SevenNet-0 (machine-learned potential) gives LuMg<sub>2</sub>NbO<sub>6</sub> in R3 a bulk modulus K of 148 GPa.

DFT (PBEsol) gives AsGe<sub>4</sub>Li<sub>2</sub>Sb<sub>5</sub> in Cm a bulk modulus K of 37 GPa.

PET-OMAD-S (machine-learned potential) gives AlPtCu4 in F-43m a bulk modulus K of 169 GPa.

DFT (PBEsol) gives GaO<sub>4</sub>Ta in Cmmm a bulk modulus K of 207 GPa.

PET-OMAD-S (machine-learned potential) predicts that Ir<sub>2</sub>Te<sub>4</sub>Zn in Fd-3m has a bulk modulus K of 76 GPa.

r2SCAN meta-GGA predicts that CuNb<sub>2</sub>Sb<sub>3</sub> in P-4m2 has a bulk modulus K of 128 GPa.

DFT (PBEsol) gives HfTiZr<sub>6</sub> in Cmmm a bulk modulus K of 97 GPa.

PET-OMat-S (machine-learned potential) gives Al<sub>5</sub>Co in Pmmm a bulk modulus K of 102 GPa.

DFT (PBEsol) predicts that CN<sub>2</sub>Nb<sub>2</sub>Zr in I4/mmm has a bulk modulus K of 294 GPa.

SevenNet-l3i5 (machine-learned potential) predicts that Fe4Al3GaGe4 in I4mm has a bulk modulus K of 129 GPa.

DFT (PBEsol) gives Ti3Mn in Immm a bulk modulus K of 145 GPa.

PBEsol+D3 gives In2TeSe in R3m a bulk modulus K of 32 GPa.